First-principles data

Crystal & Symmetry & System & Functional & Remark & Result & experiment \\
\hline
cubic CdZn3Li4As4 & P-43m & - & GGA-PBE & - & bulk modulus 53 GPa & - \\
trigonal Sn3SeTe2 & P-3m1 & (11-20) surface, 8.9 Å thin film & DFT-LDA & - & ionization energy 4.8 eV & - \\
In2GaTe3 & P-3m1 & neutral H interstitial, 24-atom cell, from the pure elements & r²SCAN & - & formation energy 0.6 eV & - \\
AgCuI2 & P3m1 & (11-20) surface, 8.6 Å film & GGA-PBEsol & - & surface energy 0.1 J/m² & - \\
trigonal Mg3SSeTe & P3m1 & (11-20) surface, 8.5 Å thin film & HSE06@PBE & - & electron affinity 3.1 eV & - \\
orthorhombic ZrP2 & Pnma & (010) surface, 5.2 Å thin film & GGA-PBEsol & - & work function 4.2 eV & - \\
CsCd4As3 & R-3m & (11-20) surface, 9.0 Å film & GGA-PBEsol & - & electron affinity 3.8 eV & - \\
orthorhombic LiCH3S3 & Pna21 & neutral missing C atom, supercell size: 64 atoms, reference: pure elements & r²SCAN+rVV10 & doubtful: it includes the strain energy of another functional's geometry & formation energy -0.4 eV & - \\
LuInAsCl & - & neutral Cl vacancy in a sheet, 36-atom cell & HSE06+D4 & doubtful & ionization energy 3.8 eV & - \\
Na3LiS4 & P-6m2 & - & PET-OMAD-S (machine-learned potential) & without LO-TO splitting & highest zone-center phonon 459 cm⁻¹ & - \\
covellite CuS & P63/mmc & neutral missing S atom (4-fold site), S-rich case, periodic cell with 36 atoms & PBE+D4 & doubtful: it includes the strain energy of another functional's geometry & formation energy 2.2 eV & - \\
cristobalite-type GeO2 & P41212 & - & r²SCAN & - & shear modulus (Hill average) 25.77 GPa; Young's modulus (Hill average) 54.51 GPa; elastic constant C11 48.92 GPa; elastic constant C12 2.56 GPa; elastic constant C13 9.67 GPa; elastic constant C33 43.18 GPa & GeO2 (amorphous): Young's modulus 43.1 GPa; GeO2 (amorphous, vitreous): shear modulus 18.9 GPa (77 K) \\
rhombohedral GaScMgO4 & R3m & neutral Sc-on-Mg antisite defect, supercell size: 28 atoms, reference: pure elements & r²SCAN & - & formation energy 0.0 eV & - \\
Sn2TiS3Se3 & - & two-dimensional (2D) nanosheet & rev-vdW-DF2 & doubtful: the cell and its end members may not have kept one structure & energy of mixing from TiSSe and SnSSe as such sheets 62.17 meV/atom & - \\
δ-TiH2 & Fm-3m & neutral C interstitial, 48-site supercell & WC & - & density of states within about 0.4 eV of the Fermi level 0.462 states/eV per atom & - \\
GaIn3Se4 & - & two-dimensional (2D) nanosheet & rev-vdW-DF2 & doubtful & ionization energy 6.2 eV & - \\